compound	case	method	ionisation energy [eV]	expt.
B3 AlAs (110) surface	4.1 Å thin film	DFT-PBE	5.6	AlAs (F-43m): ionisation energy = 6 eV